We ran r2SCAN+U+rVV10 on triclinic CuV2O6 and found that its magnetic moment per atom is 0.00 Bohr magnetons per atom. We ran r2SCAN+U on Li2CrO3 (C2/c) and found that its magnetic moment per atom is 0.00 Bohr magnetons per atom. When CrO2 (#62) is calculated with DFT-r2SCAN, the magnetic moment per atom is 0.67 Bohr magnetons per atom. Experiment gives CrO2 (rutile, P42/mnm) a saturation moment per atom of 0.67 μB (magnetization). We ran DFT-r2SCAN on LaRhO3 (#62) and found that its magnetic moment per atom is 0.00 Bohr magnetons per atom. We ran r2SCAN+D4 on ZrAsTe (#71) and found that its magnetic moment per atom is 0.00 Bohr magnetons per atom. When HfTi3N (#31) is calculated with DFT-r2SCAN, the magnetic moment per atom is 0.00 Bohr magnetons per atom. When Cu2SiS3 (#14) is calculated with DFT-r2SCAN, the magnetic moment per atom is 0.00 Bohr magnetons per atom. We ran r2SCAN+rVV10 on Cu2HgGeSe3S (#8) and found that its magnetic moment per atom is 0.00 Bohr magnetons per atom.